{"formula": "rhombohedral BiFeO₃", "sg": "R3c, rhombohedral", "xc": "PBE+U", "enthalpy of formation [eV per atom]": -1.7}